Simulation summary

## Zr₂CoPtSi₂ (space group C2/m, No. 12)
HSE results
Debye temperature (elastic): 489.4 K

## Ir4In3Pb3 (space group P2/m)
r²SCAN results
Debye temperature (elastic): 190.8 K

## LiTlO (space group Pmmn)
HSE results
Debye temperature (elastic): 163.2 K

## In8P7As (space group Fmm2)
MACE-MPA-0+D3(BJ) (machine-learned potential) results
Debye temperature (elastic): 268.2 K

## HfZrO4 (space group Pm)
WC results
Debye temperature (elastic): 455.9 K

## NaCl-type NpN
DFT-LDA results
Debye temperature (elastic): 329.6 K

## In4GaP4Sb (space group Imm2)
GGA-PBEsol results
Debye temperature (elastic): 274.4 K

## Lu₃In₅ (space group Cmmm, No. 65)
r²SCAN results
Debye temperature (elastic): 217.8 K

## Zr₆RuSe (space group P1̄, No. 2)
GGA-PBEsol results
Debye temperature (elastic): 249.0 K

## HfTi₂B₄ (space group Immm, No. 71)
GGA-PBEsol results
Debye temperature (elastic): 823.4 K

## TaPt₃ (space group Pmmn, No. 59)
GGA-PBEsol results
Debye temperature (elastic): 300.4 K

## AuAlS2 (space group P42/m)
WC results
remark: doubtful: it relaxed to a cell whose proportions differ from the given one's by over 8%
Debye temperature (elastic): 165.5 K

## TiNb₂Ge (space group Cmcm, No. 63)
GGA-PBEsol results
Debye temperature (elastic): 350.7 K

## LiTa3O8 (space group P21/c)
GGA-PBEsol results
Debye temperature (elastic): 418.0 K

## Li₄Zn₃ (space group R3̄m, No. 166), relaxed from C2/m
PET-OMAD-S (machine-learned potential) results
Debye temperature (elastic): 330.1 K

## PdSiS (space group Pca21)
SOGGA results
Debye temperature (elastic): 454.8 K